{"compound": "r-BN", "space_group": "R3m", "method": "r2SCAN+D4", "compression modulus [GPa]": 143, "expt.": "bulk modulus 33.4 GPa (rhombohedral, energy-dispersive XRD)"}
{"compound": "pyrite-type MgTe2", "space_group": "Pa-3, no. 205", "method": "r2SCAN+rVV10", "compression modulus [GPa]": 44}
{"compound": "La4O5Te", "space_group": "I-4m2", "method": "r²SCAN", "compression modulus [GPa]": 84}
{"compound": "rocksaline MgMoN2", "method": "r²SCAN", "compression modulus [GPa]": 264}